Calculated properties

GGA-PBEsol predicts that Si3CSn2 in Cm has a mean interatomic distance between carbon and its 4 nearest neighbouring atoms of 2.009 Å.